Simulation summary

Cd₂SrGe₂ (I4/mmm) by PBEsol -> density of states within about 0.2 eV of the Fermi level 0.407 states/eV per atom
ordered Hf₀.₂₅Zr₀.₂₅Ti₀.₅Si (Pm), -1% equibiaxial strain in (001) by PBE -> density of states within about 0.2 eV of the Fermi level 0.301 states/eV per atom, energy relative to the unstrained cell 2.844 meV/atom, mean in-plane stress, positive in tension -2.732 GPa
Pb₄AuRh (I422), [110] axis strained uniaxially by -0.8% by PBEsol -> density of states within about 0.2 eV of the Fermi level 0.514 states/eV per atom, energy relative to the unstrained cell 0.298 meV/atom, uniaxial stress, positive in tension -0.520 GPa
Co₃Ru₃TiTa (P4mm) by r²SCAN -> density of states within about 0.2 eV of the Fermi level 1.105 states/eV per atom
LiGa (Fd-3m) by PBEsol -> density of states within about 0.2 eV of the Fermi level 0.175 states/eV per atom, mean Fermi velocity 5.129 10⁵ m/s
Heusler LiPd2Ge (Fm-3m) by LDA -> density of states within about 0.2 eV of the Fermi level 0.432 states/eV per atom, mean Fermi velocity 7.298 10⁵ m/s
NbTiSr₂O₆ (P4/mmm), +2.4% equibiaxial strain in (110) by PBEsol -> density of states within about 0.2 eV of the Fermi level 0.219 states/eV per atom, energy relative to the unstrained cell 16.09 meV/atom, mean in-plane stress, positive in tension 8.545 GPa
HfNb3N4 (R-3m), at 2 GPa by AM05 -> density of states within about 0.2 eV of the Fermi level 0.392 states/eV per atom